Computed values

InGa₃Al₂N₆ [#8]
functional: r2SCAN
remark: doubtful: it includes the strain energy of another functional's geometry
formation energy: -0.84 eV per atom

Pb5Si2C3 [Cm]
functional: LDA
remark: doubtful: it includes the strain energy of another functional's geometry
formation energy: 0.84 eV per atom

La2Ag3Au3Al4 [Amm2]
functional: r2SCAN+D3(BJ)
remark: doubtful: it includes the strain energy of another functional's geometry
formation energy: -0.54 eV per atom

Ga6Se7 [P21/m]
functional: PBEsol
formation energy: -0.43 eV per atom